DFT results

2H-MoS2 in P63/mmc, #194, point defect Nb(Mo), 12.5% Nb doping, +1% biaxial strain in the (0001) plane by PBE+D3(BJ) → a-axis length 3.179 Å, c-axis lattice parameter 11.91 Å, doped-site bond distance d_avg, averaged over the 6 nearest neighbours 2.431 Å, atomic volume change ΔΩ/Ω_0 -1.023 %
ScZnAlO4 in Imma, #74, neutral point defect Al(Sc), 28-atom cell, μ_i = μ_i(pure element) by LDA (remark: doubtful) → ΔE_f 0.74 eV
GeBiSbSe4, point defect P(Se) (next to 3 Bi and 3 Sb) in a sheet, 1 out of 16 by PBEsol (remark: doubtful) → work function Φ 5.47 eV
ordered GaSe0.5S0.5, neutral point defect V(Ga) (next to 1 Ga, 2 S and 1 Se) in a sheet, calculated in a cell of 36 atoms by HSE06@PBE → theoretical largest spacing between adjacent energy levels near the Fermi level 2.304 eV, theoretical HOMO-LUMO gap 0.349 eV, total spin moment m_s of the cell 1 μ_B, maximum spin magnetic moment on a single atom 0.171 μ_B
HfZrSe4 in R-3m by PBEsol → a-axis length 4.947 Å, c-axis lattice parameter 17.87 Å, density 7.704 g/cc, mean NN distance 2.662 Å, smallest interatomic separation 2.643 Å
Ga2S2Te in I41md, #109, point defect Sn(Ga), 1 out of 12 by PBEsol → a-axis length 7.101 Å, c-axis lattice parameter 10.27 Å, doped-site bond distance d_avg, averaged over the 4 nearest neighbours 2.678 Å, atomic volume change ΔΩ/Ω_0 1.551 %
Zn2Sn2As3P in C2, #5 by MACE-MPA-0+D3(BJ) (machine-learned potential) → arithmetic mean of the Voigt and Reuss shear moduli 27.44 GPa, aggregate Young's modulus Y (VRH) 73.01 GPa, highest Γ-point phonon frequency of the simulation cell 319.2 cm-1, mixing enthalpy with respect to I-42d ZnSnAs2 and I-42d ZnSnP2 0.304 meV atom⁻¹, Poisson's ratio ν_H in the Hill approximation 0.330, longitudinal sound speed in the polycrystalline material 4.531 km s⁻¹
α-cristobalite SiO2, (001) facet, 6.9 Å thin film by LDA → surface energy 2.28 J m-2 [measured: SiO2 (amorphous): mean surface energy = 0.27 J/m² (surface enthalpy)]
BaNbMnAs2 in I-4m2, #119, (100) facet, 4.0 Å thin film by PBEsol → surface energy 1.20 J m-2
BeZn2S3 in P3m1, (11-20) surface, 7.3 Å film by HSE06@PBE → ionization potential (IP) 7.00 eV
Sb4Te5Se in Cm, (010) surface, 6.3 Å film by PBEsol → work function Φ 4.40 eV
BaMgF2Cl2 in Cm, #8, point defect Se(Cl) (site 2 of 4), 1 out of 8 by PBE → a-axis length 18.70 Å, lattice constant b 4.138 Å, c-axis lattice parameter 6.995 Å, average distance from the dopant atom to the nearest neighboring atom 2.630 Å, atomic volume change ΔΩ/Ω_0 0.787 %
vacancy-ordered double perovskite Cs2PtI6 by r2SCAN → arithmetic mean of the Voigt and Reuss shear moduli 5.79 GPa, aggregate Young's modulus Y (VRH) 14.65 GPa, elastic constant C11 15.55 GPa, elastic constant C12 7.75 GPa, elastic constant C44 7.56 GPa, Poisson's ratio ν_H in the Hill approximation 0.264
ZrSnTe4 in P-3m1, Bi substituting for Sn, 1 in 4 by rev-vdW-DF2 (remark: doubtful: it includes the strain energy of another functional's geometry) → substitutional energy 0.32 eV
ordered GeTe0.25Se0.75 in R3m, #160, neutral point defect V(Ge) (3-fold site), 32-atom cell, μ_i = μ_i(pure element) by PBE (remark: doubtful: it includes the strain energy of another functional's geometry) → ΔE_f 0.25 eV
Si in C2/m, #12, point defect Ga(Si) (site 2 of 4), x_Ga = 12.5% by TPSS → theoretical HOMO-LUMO gap 0.000 eV
Hf3ZrSn4Te16, free-standing 2D crystal by PBEsol (remark: doubtful: it includes the strain energy of another functional's geometry) → mixing energy relative to isostructural ZrSnTe4 and HfSnTe4 sheets -0.150 meV atom⁻¹
rock-salt TiC, (110) facet, 19.9 Å thin film by vdW-DF (remark: doubtful: it includes the strain energy of another functional's geometry) → surface energy 3.59 J m-2 [measured: TiC (Fm-3m): mean surface energy = 1.19 J/m² (polycrystal)]
GaP, (110)-oriented slab, approximately 10 Å thick, with As on the outermost P sites by PBE+D3(BJ) → ionization potential (IP) 4.79 eV
YSc4N5 in C2/m, (100) surface, 18.6 Å film by PBEsol → E_vac − E_CBM 3.61 eV
In2TeSe in P4/mmm, (110) surface, 6.1 Å film by SevenNet-0 (machine-learned potential) → surface energy 0.07 J m-2
TiMoN2 in P-3m1 by r2SCAN → theoretical bandgap 0.00 eV
MgO, (001) facet, 16.8 Å thin film by PBEsol → mean NN distance 2.100 Å, geometric slab thickness excluding atomic radii 14.80 Å, smallest interatomic separation 2.088 Å
HfSSe in P-6m2 by PBE+D3(BJ) (remark: doubtful: the average over energy may be far from the value at the Fermi level itself, and can even change the other way) → density of states N(E) averaged over approximately E_F ± 0.4 eV 0.223 states/eV per atom